We ran r²SCAN+rVV10 on a Nb-for-Ge substitution (NbGe) in α-GeSe [#62] (12.5% Nb substitution) and found that its lattice constant a is 10.45 Å, its lattice constant b is 3.780 Å, its lattice constant c is 4.627 Å, its mean distance from the doped site to its 3 nearest neighbours is 2.578 Å and its change in volume per atom is -3.454 %.

We ran r²SCAN on C substituting for N (site 1 of 6) in In5Al3N8 [Pm] (1 in 16) and found that its lattice constant a is 5.426 Å, its lattice constant b is 6.709 Å, its lattice constant c is 5.930 Å, its mean distance from the doped site to its 4 nearest neighbours is 2.134 Å and its change in volume per atom is 0.579 %.